DFT results

Compound & Symmetry & Functional & Result \\
\hline
K₃IrF₇ & Cm, monoclinic & r2SCAN & Ir spin moment magnitude (with SOC) 0.09 μ_B; total spin mag. moment incl. SO coupling 0.17 μB per formula unit \\
SrCa₃IrO₆ & C2, monoclinic & r2SCAN & Ir spin moment magnitude (with SOC) 0.14 μ_B \\
Y2Ir2O7 & Fd-3m & r2SCAN & Ir spin moment magnitude (with SOC) 0.33 μ_B; total spin mag. moment incl. SO coupling 1.29 μB per formula unit \\
Li2PbIrO6 & R3 & r2SCAN & Ir spin moment magnitude (with SOC) 0.92 μ_B \\
UFe5Si3 & P4/mmm & r2SCAN & U spin moment magnitude (with SOC) 2.13 μ_B; total spin mag. moment incl. SO coupling 8.31 μB per formula unit \\
HgIrBr₆ & C2/m, monoclinic & r2SCAN+rVV10 & Ir spin moment magnitude (with SOC) 0.04 μ_B \\
KLiIrCl₆ & P3̄1c, trigonal & r2SCAN+rVV10 & Ir spin moment magnitude (with SOC) 0.06 μ_B; total spin mag. moment incl. SO coupling 0.12 μB per formula unit \\
MgCd₂PuO₆ & R3, rhombohedral & r2SCAN+U & Pu spin moment magnitude (with SOC) 0.01 μ_B; total spin mag. moment incl. SO coupling 0.01 μB per formula unit \\
GdAuIn & P6̄2m, hexagonal & r2SCAN & Gd spin moment magnitude (with SOC) 7.09 μ_B \\
Ag₂IrF₆ & P4₂/mnm, tetragonal & r2SCAN & Ir spin moment magnitude (with SOC) 0.08 μ_B \\
Ra₂SrPuO₆ & P2₁/c, monoclinic & r2SCAN & Pu spin moment magnitude (with SOC) 0.01 μ_B \\
PdIrBr₆ & C2/m, monoclinic & r2SCAN+rVV10 & Ir spin moment magnitude (with SOC) 0.02 μ_B \\
Sr₃Al₂PuO₉ & P3̄m1, trigonal & r2SCAN & Pu spin moment magnitude (with SOC) 0.20 μ_B \\
TlMnGeCl₆ & P312, trigonal & r2SCAN+U+rVV10 & Mn spin moment magnitude (with SOC) 4.46 μ_B; Ge spin moment magnitude (with SOC) 0.24 μ_B \\
La₃Co₃Au & P2₁/m, monoclinic & r2SCAN & Co spin moment magnitude (with SOC) 1.60 μ_B \\
Ba₄Pu₃O₁₀ & I4/mmm, tetragonal & r2SCAN & Pu spin moment magnitude (with SOC) 3.42 μ_B \\
K₂IrBr₄F₂ & C2/m, monoclinic & r2SCAN+rVV10 & Ir spin moment magnitude (with SOC) 0.15 μ_B \\
Na₂CeNp₂S₆ & C2/m, monoclinic & r2SCAN+rVV10 & Ce spin moment magnitude (with SOC) 0.64 μ_B; Np spin moment magnitude (with SOC) 3.28 μ_B; total spin mag. moment incl. SO coupling 7.73 μB per formula unit \\
Sr₂PbPuO₆ & P2₁/c, monoclinic & r2SCAN & Pu spin moment magnitude (with SOC) 0.03 μ_B \\
Ba₄IrO₆ & R3̄c, rhombohedral & r2SCAN & Ir spin moment magnitude (with SOC) 0.15 μ_B \\
Ba3CaIrO6 & R-3c & r2SCAN & Ir spin moment magnitude (with SOC) 0.11 μ_B; total spin mag. moment incl. SO coupling 0.20 μB per formula unit \\
Mn₂FeSn₃ & Cmmm, orthorhombic & r2SCAN & Mn spin moment magnitude (with SOC) 3.32 μ_B; Fe spin moment magnitude (with SOC) 2.54 μ_B \\
barium hexafluoroiridate(IV) & R3̄m, rhombohedral & r2SCAN & Ir spin moment magnitude (with SOC) 0.06 μ_B; total spin mag. moment incl. SO coupling 0.11 μB per formula unit \\
NaAgIrF₆ & P3̄1c, trigonal & r2SCAN & Ir spin moment magnitude (with SOC) 0.03 μ_B; total spin mag. moment incl. SO coupling 0.07 μB per formula unit \\
MnFeOTe & P2₁/m, monoclinic & r2SCAN & Mn spin moment magnitude (with SOC) 3.82 μ_B; Fe spin moment magnitude (with SOC) 2.89 μ_B; total spin mag. moment incl. SO coupling 1.19 μB per formula unit \\
AgIrO₄ & P1̄, triclinic & r2SCAN & Ir spin moment magnitude (with SOC) 0.22 μ_B \\
KLiIrBr6 & P-31c & r2SCAN+rVV10 & Ir spin moment magnitude (with SOC) 0.16 μ_B; total spin mag. moment incl. SO coupling 0.31 μB per formula unit \\
Rb₂IrBr₅Cl & I4mm, tetragonal & r2SCAN+rVV10 & Ir spin moment magnitude (with SOC) 0.14 μ_B; total spin mag. moment incl. SO coupling 0.26 μB per formula unit \\
Ba2EuBiO6 & P-1 & r2SCAN & Eu spin moment magnitude (with SOC) 5.88 μ_B \\